r2SCAN+rVV10 run on β-Si3N4(0001) covered with NH2 (6.0 nm⁻²) and NH (6.0 nm⁻²), band of the rock of NH2 bonded to Si (the higher in wavenumber of 2 such; 4 modes per cell) at the reacting site after the step N-H* + MoF6 → N-MoF5* + HF, 1.5 nm² per periodic cell (remark: not checked against measurements; the product may have lower forms) finished: integrated IR absorption intensity per cell, polarised along the surface normal = 20 km/mol
DD-PBE0 on HSE06 geometries run on hafnon (HfSiO4), V_Si, charge -2, spin 1, about C2 symmetry, nucleus: Hf with 8 O at 1.98 to 2.42 Å, 2.13 Å from the atom with the most spin, mean of 2 alike (remark: this charge is never the stable one) finished: net spin within the atom's Voronoi cell = -0.006 electrons
DD-PBE0 on r2SCAN geometries run on Ru atom dissolved interstitially in amorphous TiO2, charge q = +2, E_F − E_VBM = E_g/2, mean of the per-cell minimum-energy sites (remark: not checked against measurements; a learned potential made the glass) finished: insertion energy relative to an isolated Ru atom = -5.90 eV
PBEsol on rescaled r2SCAN geometries (VASP) run on Si [Fd-3m], Si-site As at the (111) ESF, 0 charge state, its own carrier present, heavy-doping regime (remark: not checked against measurements) finished: ΔE_seg (site adjacent to the fault plane, nearest position, negative = segregation favored) = 0.010 eV, segregation energy at the lowest-energy site near the fault (negative = bound) = -0.008 eV
B3LYP-D4/C-PCM run on first transition state for hydrolysis of the B-O bond of the B2O3 cluster model B(OH)2-OB(OH)2 in aqueous solution, 3 further explicit waters, in pure water, associative path; at this point: B-O forms finished: B(central)–O(leaving) bond length = 1.411 angstrom, magnitude of the imaginary vibrational frequency = 216 cm-1, length of the forming B–O bond = 1.918 angstrom, ∠(forming bond, bond to LG) = 101 °
r2SCAN+rVV10 run on AlN(10-10) surface with every top-layer Al capped by one NH2 and every top-layer N capped by one H, reaction N-AlEt2* + NH3 → N-AlEt(NH2)* + C2H6 (co-reactant's ligand exchange; following N-H* + AlEt3 → N-AlEt2* + C2H6; the grafted Al is bonded to one N and one NH2 of the surface), in-plane supercell area 0.93 nm² finished: product-state bond length of the newly formed Al–N bond = 1.80 angstrom
r2SCAN+rVV10 run on a C dangling bond (backed by three Si) near the interface of SiO2 on the polar faces of 4H-SiC, 0.8 Å into the 4H-SiC from interface 2, the C face, (000-1), of 4H-SiC against SiO2, total charge 0, reaction: C• + HF → C-F + H (remark: one path at one site in one model; not checked against measurements) finished: E_IS relative to neutral DB + HF(g) = -0.11 eV, transition-state energy, E_TS, with the bare neutral dangling bond and HF in the gas phase as the energy zero = 2.56 eV, relative energy of the final state (zero: separated neutral dangling bond and HF gas molecule) = 1.83 eV, reaction energy at infinite separation of reactants and products = 1.98 eV
r²SCAN run on Nb [Im-3m], shear plane (123), shear direction [-1-11], remaining stresses zero (remark: the structure may change to another form before the highest stress) finished: true shear stress at a shear strain of 2.4% = 0.17 GPa, true shear stress at a shear strain of 3.5% = 0.33 GPa, true shear stress at a shear strain of 5.2% = 0.92 GPa, true shear stress at a shear strain of 7% = 1.64 GPa, true shear stress at a shear strain of 10.5% = 3.28 GPa, true shear stress at a shear strain of 14% = 4.75 GPa